DFT results

[rev-vdW-DF2] the reaction Ti(CH3)2Cp2(g) + 2 SiH4(g) → TiSi2(s) + 6 C2H4(g) (remark: this method missed its lab check, putting depositions too far uphill): reaction energy (electronic) = 0.59 eV, reaction free energy at 200 °C with each gas at 1 bar = -1.46 eV, reaction free energy at 300 °C with each gas at 1 bar = -1.96 eV, reaction free energy at 400 °C with each gas at 1 bar = -2.45 eV
[r2SCAN+rVV10//rev-vdW-DF2] reaction Ni(Me-amd)2(g) + 3 SiH2I2(g) → NiSi(s) + 2 CH3NC(CH3)NCH2(g) + 2 SiHI3(g) + 3 H2(g), Me-amd: N,N'-dimethylacetamidinate (remark: this method missed its lab check, putting depositions too far uphill): reaction energy (electronic) = 1.00 eV, reaction free energy at 200 °C with each gas at 1 bar = -1.11 eV, reaction free energy at 300 °C with each gas at 1 bar = -1.47 eV, reaction free energy at 400 °C with each gas at 1 bar = -1.84 eV
[r2SCAN+rVV10//rev-vdW-DF2] reaction Ni(iPr-dad)2(g) + 6 SiH2Cl2(g) → NiSi2(s) + iPr-dad(g) + 4 SiHCl3(g) + CH3CHCH2(g) + CH2CCH2(g) + 2 HCN(g) + 6 H2(g), iPr-dad: 1,4-diisopropyl-1,4-diazabutadiene (remark: this method missed its lab check, putting depositions too far uphill): reaction energy (electronic) = 5.46 eV, reaction free energy at 200 °C with each gas at 1 bar = -0.92 eV, reaction free energy at 300 °C with each gas at 1 bar = -2.04 eV, reaction free energy at 400 °C with each gas at 1 bar = -3.17 eV
[rev-vdW-DF2] the reaction MoH2Cp2(g) + 5 HCHO(g) → Mo(s) + 5 C2H2(g) + 5 CO(g) + 6 H2(g) (remark: this method missed its lab check, putting depositions too far uphill): reaction energy (electronic) = 12.80 eV, reaction free energy at 200 °C with each gas at 1 bar = 4.53 eV, reaction free energy at 300 °C with each gas at 1 bar = 3.08 eV, reaction free energy at 400 °C with each gas at 1 bar = 1.62 eV
[RPBE//rev-vdW-DF2] the reaction Ru(EtCp)(dmpd)(g) + 7 N2H4(g) → Ru(s) + 14 HCN(g) + 17 H2(g), dmpd: 2,4-dimethylpentadienyl (remark: this method missed its lab check, putting depositions too far uphill): reaction energy (electronic) = 14.58 eV, reaction free energy at 200 °C with each gas at 1 bar = -5.48 eV, reaction free energy at 300 °C with each gas at 1 bar = -8.69 eV, reaction free energy at 400 °C with each gas at 1 bar = -11.96 eV
[optB88-vdW//rev-vdW-DF2] reaction 7 CoSi(s) + Co(acac)3(g) → 4 Co2Si(s) + 3 SiO2(s) + 39/4 C(s) + 21/4 CH4(g), acac: acetylacetonate (remark: this method missed its lab check, putting depositions too far uphill): reaction energy (electronic) = -16.03 eV, reaction free energy at 200 °C with each gas at 1 bar = -18.34 eV, reaction free energy at 300 °C with each gas at 1 bar = -18.74 eV, reaction free energy at 400 °C with each gas at 1 bar = -19.13 eV
[rev-vdW-DF2] reaction MoOCl4(g) + 5/2 Si2H6(g) → MoSi2(s) + 2 SiCl2(g) + SiO(g) + 15/2 H2(g) (remark: this method missed its lab check, putting depositions too far uphill): reaction energy (electronic) = -0.38 eV, reaction free energy at 200 °C with each gas at 1 bar = -4.67 eV, reaction free energy at 300 °C with each gas at 1 bar = -5.47 eV, reaction free energy at 400 °C with each gas at 1 bar = -6.28 eV
[optB88-vdW//rev-vdW-DF2] the reaction 6 Al(CH3)3(g) + 1/2 [ScBr3]2(g) → Al3Sc(s) + 3 AlBr(g) + 18 CH3(g) (remark: this method missed its lab check, putting depositions too far uphill): reaction energy (electronic) = 36.69 eV, reaction free energy at 200 °C with each gas at 1 bar = 25.86 eV, reaction free energy at 300 °C with each gas at 1 bar = 23.94 eV, reaction free energy at 400 °C with each gas at 1 bar = 22.05 eV
[r2SCAN+rVV10//rev-vdW-DF2] reaction 14 Al(CH3)2Cl(g) + TiF4(g) → Al3Ti(s) + 7 Al(CH3)Cl2(g) + 4 AlF(g) + 21 CH3(g) (remark: this method missed its lab check, putting depositions too far uphill): reaction energy (electronic) = 41.28 eV, reaction free energy at 200 °C with each gas at 1 bar = 28.75 eV, reaction free energy at 300 °C with each gas at 1 bar = 26.55 eV, reaction free energy at 400 °C with each gas at 1 bar = 24.37 eV
[rev-vdW-DF2] CoSi₂(s) formation via Co(CO)₄(g) + 2/3 Si₃H₈(g) → CoSi₂(s) + 4 CO(g) + 8/3 H₂(g) (remark: this method missed its lab check, putting depositions too far uphill): reaction energy (electronic) = 0.46 eV, reaction free energy at 200 °C with each gas at 1 bar = -2.56 eV, reaction free energy at 300 °C with each gas at 1 bar = -3.13 eV, reaction free energy at 400 °C with each gas at 1 bar = -3.69 eV
[r2SCAN+rVV10//rev-vdW-DF2] the reaction 3 Mo(PF3)6(g) + 1/2 Si2H6(g) → Mo3Si(s) + 18 PF3(g) + 3/2 H2(g) (remark: this method missed its lab check, putting depositions too far uphill): reaction energy (electronic) = 11.50 eV, reaction free energy at 200 °C with each gas at 1 bar = -2.17 eV, reaction free energy at 300 °C with each gas at 1 bar = -4.74 eV, reaction free energy at 400 °C with each gas at 1 bar = -7.26 eV
[optB88-vdW//rev-vdW-DF2] reaction IrH(CO)4(g) + 9/4 O2(g) → Ir(s) + 4 CO2(g) + 1/2 H2O(g) (remark: this method missed its lab check, putting depositions too far uphill): reaction energy (electronic) = -11.28 eV, reaction free energy at 200 °C with each gas at 1 bar = -11.48 eV, reaction free energy at 300 °C with each gas at 1 bar = -11.55 eV, reaction free energy at 400 °C with each gas at 1 bar = -11.63 eV
[rev-vdW-DF2] reaction TiBr4(g) + 7/2 [AlH(CH3)2]2(g) → TiAl2(s) + 4 Al(CH3)2Br(g) + AlH2(CH3)(g) + 5 CH4(g) (remark: this method missed its lab check, putting depositions too far uphill): reaction energy (electronic) = -1.35 eV, reaction free energy at 200 °C with each gas at 1 bar = -4.69 eV, reaction free energy at 300 °C with each gas at 1 bar = -5.41 eV, reaction free energy at 400 °C with each gas at 1 bar = -6.11 eV
[rev-vdW-DF2] the reaction 1/2 CoSi(s) + SiH2I2(g) → 1/2 CoSi2(s) + 1/2 SiI4(g) + H2(g) (remark: not checked against measurements): reaction energy (electronic) = -0.20 eV, reaction free energy at 200 °C with each gas at 1 bar = -0.38 eV, reaction free energy at 300 °C with each gas at 1 bar = -0.41 eV, reaction free energy at 400 °C with each gas at 1 bar = -0.44 eV
[optB88-vdW//rev-vdW-DF2] reaction 2 RuCp2(g) + 3 SiH4(g) → Ru2Si3(s) + 10 C2H2(g) + 6 H2(g) (remark: this method missed its lab check, putting depositions too far uphill): reaction energy (electronic) = 17.23 eV, reaction free energy at 200 °C with each gas at 1 bar = 8.05 eV, reaction free energy at 300 °C with each gas at 1 bar = 6.35 eV, reaction free energy at 400 °C with each gas at 1 bar = 4.63 eV
[RPBE//rev-vdW-DF2] reaction Al(CH3CH(CH2)CH3)3(g) + Ir(CH2CHCH2)3(g) → IrAl(s) + 7 CH3CCH(g) + 7 H2(g) (remark: this method missed its lab check, putting depositions too far uphill): reaction energy (electronic) = 11.53 eV, reaction free energy at 200 °C with each gas at 1 bar = 1.06 eV, reaction free energy at 300 °C with each gas at 1 bar = -0.73 eV, reaction free energy at 400 °C with each gas at 1 bar = -2.52 eV
[RPBE//rev-vdW-DF2] overall reaction Rh(CH₂CHCH₂)(CO)₂(g) + (1/4) H₂O(g) → Rh(s) + (11/12) CH₃CHCH₂(g) + (9/4) CO(g) (remark: this method missed its lab check, putting depositions too far uphill): reaction energy (electronic) = 1.18 eV, reaction free energy at 200 °C with each gas at 1 bar = -0.23 eV, reaction free energy at 300 °C with each gas at 1 bar = -0.50 eV, reaction free energy at 400 °C with each gas at 1 bar = -0.76 eV
[optB88-vdW//rev-vdW-DF2] reaction 1/2 [IrCl3]2(g) + 1/2 Si2H6(g) → IrSi(s) + 3 HCl(g) (remark: this method missed its lab check, putting depositions too far uphill): reaction energy (electronic) = -3.15 eV, reaction free energy at 200 °C with each gas at 1 bar = -4.35 eV, reaction free energy at 300 °C with each gas at 1 bar = -4.59 eV, reaction free energy at 400 °C with each gas at 1 bar = -4.83 eV
[RPBE//rev-vdW-DF2] reaction chd(g) → 4 C(s) + 2 CH4(g), chd: 1,3-cyclohexadiene (remark: not checked against measurements): reaction energy (electronic) = -2.14 eV, reaction free energy at 200 °C with each gas at 1 bar = -2.71 eV, reaction free energy at 300 °C with each gas at 1 bar = -2.81 eV, reaction free energy at 400 °C with each gas at 1 bar = -2.91 eV
[optB88-vdW//rev-vdW-DF2] TaSi₂(s) formation via TaCl₅(g) + 9/2 Si₂H₆(g) → TaSi₂(s) + 5/2 SiCl₂(g) + 9/2 H₂(g) + 9/2 SiH₄(g) (remark: this method missed its lab check, putting depositions too far uphill): reaction energy (electronic) = 1.71 eV, reaction free energy at 200 °C with each gas at 1 bar = -1.87 eV, reaction free energy at 300 °C with each gas at 1 bar = -2.54 eV, reaction free energy at 400 °C with each gas at 1 bar = -3.20 eV
[r2SCAN+rVV10//rev-vdW-DF2] the reaction 2 Rh(acac)3(g) + 9 Al(CH3)3(g) → Rh2Al9(s) + 6 CH3CHCH2(g) + 6 C2H4(g) + 15/2 C2H2(g) + 12 CO(g) + 24 H2(g), acac: acetylacetonate (remark: this method missed its lab check, putting depositions too far uphill): reaction energy (electronic) = 45.91 eV, reaction free energy at 200 °C with each gas at 1 bar = 12.59 eV, reaction free energy at 300 °C with each gas at 1 bar = 6.84 eV, reaction free energy at 400 °C with each gas at 1 bar = 1.09 eV
[r2SCAN+rVV10//rev-vdW-DF2] reaction Al3Sc(s) + AlI3(g) → ScI3(s) + 4 Al(s) (remark: this method missed its lab check, putting depositions too far uphill): reaction energy (electronic) = -2.00 eV, reaction free energy at 200 °C with each gas at 1 bar = -1.14 eV, reaction free energy at 300 °C with each gas at 1 bar = -0.98 eV, reaction free energy at 400 °C with each gas at 1 bar = -0.82 eV
[rev-vdW-DF2] reaction Nb(CH3O)5(g) + Si2Cl6(g) + 1/2 H2(g) → NbSi2(s) + 5 HCHO(g) + 6 HCl(g) (remark: this method missed its lab check, putting depositions too far uphill): reaction energy (electronic) = 11.87 eV, reaction free energy at 200 °C with each gas at 1 bar = 5.24 eV, reaction free energy at 300 °C with each gas at 1 bar = 4.08 eV, reaction free energy at 400 °C with each gas at 1 bar = 2.92 eV
[optB88-vdW//rev-vdW-DF2] reaction 4/3 RhAl(s) + RhCp(CO)2(g) → 2/3 Al2O3(s) + 7/3 Rh(s) + 23/4 C(s) + 5/4 CH4(g) (remark: this method missed its lab check, putting depositions too far uphill): reaction energy (electronic) = -7.91 eV, reaction free energy at 200 °C with each gas at 1 bar = -7.33 eV, reaction free energy at 300 °C with each gas at 1 bar = -7.21 eV, reaction free energy at 400 °C with each gas at 1 bar = -7.09 eV
[optB88-vdW//rev-vdW-DF2] the reaction 1/3 Rh(s) + CH3CH2I(g) → 1/3 RhI3(s) + 3/4 C(s) + 5/4 CH4(g) (remark: not checked against measurements): reaction energy (electronic) = -1.33 eV, reaction free energy at 200 °C with each gas at 1 bar = -1.33 eV, reaction free energy at 300 °C with each gas at 1 bar = -1.32 eV, reaction free energy at 400 °C with each gas at 1 bar = -1.32 eV
[rev-vdW-DF2] reaction Co(iPr-dad)2(g) + Si2Cl6(g) → CoSi(s) + 4 CH3CHCH2(g) + SiCl2(g) + 4 HCN(g) + 4 HCl(g), iPr-dad: 1,4-diisopropyl-1,4-diazabutadiene (remark: this method missed its lab check, putting depositions too far uphill): reaction energy (electronic) = 11.30 eV, reaction free energy at 200 °C with each gas at 1 bar = 1.56 eV, reaction free energy at 300 °C with each gas at 1 bar = -0.23 eV, reaction free energy at 400 °C with each gas at 1 bar = -2.01 eV
[RPBE//rev-vdW-DF2] the reaction 12 TiAl(s) + Al(CH3)2Cl(g) → 13/2 TiAl2(s) + 1/2 TiCl2(s) + 3 TiH2(s) + 2 TiC(s) (remark: this method missed its lab check, putting depositions too far uphill): reaction energy (electronic) = -4.30 eV, reaction free energy at 200 °C with each gas at 1 bar = -2.92 eV, reaction free energy at 300 °C with each gas at 1 bar = -2.57 eV, reaction free energy at 400 °C with each gas at 1 bar = -2.22 eV
[optB88-vdW//rev-vdW-DF2] the reaction 8 Al(CH3CH(CH2)CH3)3(g) + 1/2 [Ta(CH3O)5]2(g) → Al3Ta(s) + 5 Al(CH3CH(CH2)CH3)2(CH3O)(g) + 14 CH3C(CH2)CH3(g) + 7 H2(g) (remark: this method missed its lab check, putting depositions too far uphill): reaction energy (electronic) = 9.45 eV, reaction free energy at 200 °C with each gas at 1 bar = -5.18 eV, reaction free energy at 300 °C with each gas at 1 bar = -7.81 eV, reaction free energy at 400 °C with each gas at 1 bar = -10.44 eV
[RPBE//rev-vdW-DF2] reaction 2 Al(CH3CH(CH2)CH3)3(g) + Ni(Me-amd)2(g) → Ni(s) + 2 Al(CH3CH(CH2)CH3)2(Me-amd)(g) + 2 CH3C(CH2)CH3(g) + H2(g), Me-amd: N,N'-dimethylacetamidinate (remark: this method missed its lab check, putting depositions too far uphill): reaction energy (electronic) = -2.38 eV, reaction free energy at 200 °C with each gas at 1 bar = -3.92 eV, reaction free energy at 300 °C with each gas at 1 bar = -4.19 eV, reaction free energy at 400 °C with each gas at 1 bar = -4.46 eV
[optB88-vdW//rev-vdW-DF2] deposition of WSi₂(s) from WF₆(g) and 5 SiH₃N(CH₃)₂(g), releasing 5 HN(CH₃)₂(g), 3 SiF₂(g) and 5 H₂(g) (remark: this method missed its lab check, putting depositions too far uphill): reaction energy (electronic) = 0.23 eV, reaction free energy at 200 °C with each gas at 1 bar = -4.09 eV, reaction free energy at 300 °C with each gas at 1 bar = -4.99 eV, reaction free energy at 400 °C with each gas at 1 bar = -5.87 eV
[RPBE//rev-vdW-DF2] the reaction 9 Cu(dmap)2(g) + 22 Al(CH3)3(g) → Cu9Al4(s) + 18 Al(dmap)(CH3)2(g) + 30 CH3(g), dmap: 1-dimethylamino-2-propoxide (remark: this method missed its lab check, putting depositions too far uphill): reaction energy (electronic) = 8.76 eV, reaction free energy at 200 °C with each gas at 1 bar = -2.04 eV, reaction free energy at 300 °C with each gas at 1 bar = -3.89 eV, reaction free energy at 400 °C with each gas at 1 bar = -5.73 eV
[r2SCAN+rVV10//rev-vdW-DF2] reaction 2 Al(CH3CH(CH2)CH3)3(g) + RhCp(CO)2(g) → RhAl(s) + AlCp(g) + 6 CH3C(CH2)CH3(g) + 2 CO(g) + 3 H2(g) (remark: this method missed its lab check, putting depositions too far uphill): reaction energy (electronic) = 4.80 eV, reaction free energy at 200 °C with each gas at 1 bar = -2.41 eV, reaction free energy at 300 °C with each gas at 1 bar = -3.70 eV, reaction free energy at 400 °C with each gas at 1 bar = -4.99 eV